Computed values

Formula, Space group, Functional, Result
La2Ir, Pnma, r²SCAN, imaginary part of the interband dielectric function at 0.5 eV 68; imaginary part of the interband dielectric function at 0.75 eV 41; imaginary part of the interband dielectric function at 1 eV 35; imaginary part of the interband dielectric function at 1.25 eV 30; imaginary part of the interband dielectric function at 1.5 eV 23; imaginary part of the interband dielectric function at 2 eV 11
Ni3VS4, "P-43m, no. 215", r²SCAN, imaginary part of the interband dielectric function at 3 eV 10; imaginary part of the interband dielectric function at 5 eV 1.7
TaVGe, "Pnma, no. 62", r²SCAN, imaginary part of the interband dielectric function at 3 eV 18; imaginary part of the interband dielectric function at 5 eV 9.3
LiPd3Ga, "Cmcm, no. 63", r²SCAN, imaginary part of the interband dielectric function at 3 eV 11; imaginary part of the interband dielectric function at 5 eV 4.6
Ba2PtSn2, "C2/m, no. 12", r²SCAN, imaginary part of the interband dielectric function at 3 eV 9.1; imaginary part of the interband dielectric function at 5 eV 6.0
Sr2Cu4SnSb3, "P-4m2, no. 115", r²SCAN, imaginary part of the interband dielectric function at 0.5 eV 86; imaginary part of the interband dielectric function at 0.75 eV 28; imaginary part of the interband dielectric function at 1 eV 16; imaginary part of the interband dielectric function at 1.25 eV 10; imaginary part of the interband dielectric function at 1.5 eV 6.7; imaginary part of the interband dielectric function at 2 eV 6.7
Pt2Mo-type VNi2, "Immm, no. 71", r²SCAN, imaginary part of the interband dielectric function at 3 eV 21; imaginary part of the interband dielectric function at 5 eV 8.0
GdSb, Fm-3m, r²SCAN+rVV10, imaginary part of the interband dielectric function at 0.5 eV 1.2; imaginary part of the interband dielectric function at 0.75 eV 4.5; imaginary part of the interband dielectric function at 1 eV 14; imaginary part of the interband dielectric function at 1.25 eV 16; imaginary part of the interband dielectric function at 1.5 eV 14; imaginary part of the interband dielectric function at 2 eV 13
Sr2Zn2Bi3, "Cmcm, no. 63", r²SCAN+rVV10, imaginary part of the interband dielectric function at 3 eV 17; imaginary part of the interband dielectric function at 5 eV 6.2
La8RuSn2, "C2/m, no. 12", r²SCAN, imaginary part of the interband dielectric function at 0.5 eV 76; imaginary part of the interband dielectric function at 0.75 eV 50; imaginary part of the interband dielectric function at 1 eV 38; imaginary part of the interband dielectric function at 1.25 eV 32; imaginary part of the interband dielectric function at 1.5 eV 25; imaginary part of the interband dielectric function at 2 eV 22
Zr10Sn3Bi3, P-62m, r²SCAN, imaginary part of the interband dielectric function at 3 eV 11; imaginary part of the interband dielectric function at 5 eV 12
CrFe3B2, "Fmm2, no. 42", r²SCAN, imaginary part of the interband dielectric function at 3 eV 17; imaginary part of the interband dielectric function at 5 eV 9.2
Sc4CoAu3, "P4/mmm, no. 123", r²SCAN, imaginary part of the interband dielectric function at 0.5 eV 49; imaginary part of the interband dielectric function at 0.75 eV 27; imaginary part of the interband dielectric function at 1 eV 16; imaginary part of the interband dielectric function at 1.25 eV 8.4; imaginary part of the interband dielectric function at 1.5 eV 9.3; imaginary part of the interband dielectric function at 2 eV 8.7
YPd7Si2, "I4/mmm, no. 139", r²SCAN, imaginary part of the interband dielectric function at 3 eV 14; imaginary part of the interband dielectric function at 5 eV 7.9
YAu3Zn9, C2/m, r²SCAN, imaginary part of the interband dielectric function at 0.5 eV 167; imaginary part of the interband dielectric function at 0.75 eV 79; imaginary part of the interband dielectric function at 1 eV 41; imaginary part of the interband dielectric function at 1.25 eV 29; imaginary part of the interband dielectric function at 1.5 eV 20; imaginary part of the interband dielectric function at 2 eV 12
Ti6PtSn, "Pm-3, no. 200", r²SCAN, imaginary part of the interband dielectric function at 0.5 eV 79; imaginary part of the interband dielectric function at 0.75 eV 65; imaginary part of the interband dielectric function at 1 eV 48; imaginary part of the interband dielectric function at 1.25 eV 48; imaginary part of the interband dielectric function at 1.5 eV 46; imaginary part of the interband dielectric function at 2 eV 17
NdCo2As2, "I4/mmm, no. 139", r²SCAN, imaginary part of the interband dielectric function at 0.5 eV 26; imaginary part of the interband dielectric function at 0.75 eV 30; imaginary part of the interband dielectric function at 1 eV 25; imaginary part of the interband dielectric function at 1.25 eV 21; imaginary part of the interband dielectric function at 1.5 eV 19; imaginary part of the interband dielectric function at 2 eV 15
LaYAs2, "P4/mmm, no. 123", r²SCAN+rVV10, imaginary part of the interband dielectric function at 3 eV 9.4; imaginary part of the interband dielectric function at 5 eV 10
Ta4CrMn3, P4/mmm, r²SCAN, imaginary part of the interband dielectric function at 0.5 eV 14; imaginary part of the interband dielectric function at 0.75 eV 18; imaginary part of the interband dielectric function at 1 eV 23; imaginary part of the interband dielectric function at 1.25 eV 22; imaginary part of the interband dielectric function at 1.5 eV 25; imaginary part of the interband dielectric function at 2 eV 30
Mg2GaGe, Amm2, r²SCAN, imaginary part of the interband dielectric function at 0.5 eV 5.2; imaginary part of the interband dielectric function at 0.75 eV 5.7; imaginary part of the interband dielectric function at 1 eV 8.2; imaginary part of the interband dielectric function at 1.25 eV 11; imaginary part of the interband dielectric function at 1.5 eV 10; imaginary part of the interband dielectric function at 2 eV 16
SrCa2Au2, Cmc21, r²SCAN, imaginary part of the interband dielectric function at 3 eV 2.4; imaginary part of the interband dielectric function at 5 eV 4.1
YTh3P4, Pm-3m, r²SCAN, imaginary part of the interband dielectric function at 3 eV 7.0; imaginary part of the interband dielectric function at 5 eV 10
CrB-type YbSi, Cmcm, r²SCAN, imaginary part of the interband dielectric function at 3 eV 11; imaginary part of the interband dielectric function at 5 eV 8.8
Ti2PtIn, "P4/mmm, no. 123", r²SCAN, imaginary part of the interband dielectric function at 3 eV 13; imaginary part of the interband dielectric function at 5 eV 11
La2PtCuGe2, "P-6m2, no. 187", r²SCAN, imaginary part of the interband dielectric function at 3 eV 10; imaginary part of the interband dielectric function at 5 eV 7.8
InSbSe2, R-3m, r²SCAN+rVV10, imaginary part of the interband dielectric function at 3 eV 15; imaginary part of the interband dielectric function at 5 eV 3.6
CaSc3Se4, "P4/mmm, no. 123", r²SCAN, imaginary part of the interband dielectric function at 3 eV 0.91; imaginary part of the interband dielectric function at 5 eV 7.8
Zr6RuSn2, P-62m, r²SCAN, imaginary part of the interband dielectric function at 3 eV 14; imaginary part of the interband dielectric function at 5 eV 9.7
BaRhPdSn2, "P4/nmm, no. 129", r²SCAN, imaginary part of the interband dielectric function at 0.5 eV 34; imaginary part of the interband dielectric function at 0.75 eV 46; imaginary part of the interband dielectric function at 1 eV 36; imaginary part of the interband dielectric function at 1.25 eV 32; imaginary part of the interband dielectric function at 1.5 eV 24; imaginary part of the interband dielectric function at 2 eV 12
MnCo3, "P-6m2, no. 187", r²SCAN, imaginary part of the interband dielectric function at 0.5 eV 43; imaginary part of the interband dielectric function at 0.75 eV 37; imaginary part of the interband dielectric function at 1 eV 39; imaginary part of the interband dielectric function at 1.25 eV 42; imaginary part of the interband dielectric function at 1.5 eV 35; imaginary part of the interband dielectric function at 2 eV 24
Sc3RhGa2, P4/mmm, r²SCAN, imaginary part of the interband dielectric function at 3 eV 12; imaginary part of the interband dielectric function at 5 eV 8.9
TiGaAl, "I4_1/amd, no. 141", r²SCAN, imaginary part of the interband dielectric function at 0.5 eV 55; imaginary part of the interband dielectric function at 0.75 eV 49; imaginary part of the interband dielectric function at 1 eV 32; imaginary part of the interband dielectric function at 1.25 eV 25; imaginary part of the interband dielectric function at 1.5 eV 27; imaginary part of the interband dielectric function at 2 eV 22